The (001) surface of MoNi [P4/nmm] (10.9 Å film) was studied in DFT-PBEsol, where its electronic density of states near the Fermi level (within about 0.2 eV) equals 1.591 states/eV per atom.